DFT results

hexagonal niobium phosphide (space group #187), -2.25% biaxial strain in (10-10), no Poisson relaxation; DFT-PBEsol; density of states within about 0.2 eV of the Fermi energy: 0.296 states/eV per atom; Fermi-surface average of vF: 3.351 10⁵ m/s; energy relative to the unstrained structure: 27.29 meV atom⁻¹; mean in-plane normal stress in the tension-positive convention: -12.51 GPa
hexagonal BaAs2 (space group #191); DFT-PBEsol; density of states within about 0.2 eV of the Fermi energy: 0.477 states/eV per atom